Calculated properties

[WC] Ti₂ZnAl (space group P4/mmm, no. 123), neutral C interstitial, 32 atoms per supercell (remark: doubtful: the average over energy may be far from the value at the Fermi level itself, and can even change the other way): near-Fermi-level density of states (DOS, window half-width ≈ 0.4 eV) = 0.870 states/eV per atom
[optB88-vdW] D03 WTa3 (space group Fm-3m): near-Fermi-level density of states (DOS, window half-width ≈ 0.4 eV) = 1.086 states/eV per atom
[HSE06] CsCl-type CaPd (space group Pm-3m), neutral O interstitial, 32-atom cell, Ca-rich (remark: doubtful: it includes the strain energy of another functional's geometry): formation energy E_f = -3.53 eV
[HSE12s] Mg₃Y₄Bi (112̄0) surface (space group R3̄m, no. 166), 5.3 Å thick film: near-Fermi-level density of states (DOS, window half-width ≈ 0.2 eV) = 0.940 states/eV per atom
[r2SCAN] LiSb₃O₄Cl₂ (110) surface (space group Amm2, no. 38), 7.5 Å thick film: ionization potential (IP) = 6.41 eV
[OFR2] BaAl₂S₄ (space group Cccm, no. 66): E_f = -1.63 eV per atom
[HSE06] AlAsS₄ (space group I4̄, no. 82) (remark: doubtful): hole conductivity effective mass (directional harmonic mean) = 1.347 mₑ
[PBEsol] ScRh₄ (space group I4/m, no. 87): atomic volume = 14.4 Å³ per atom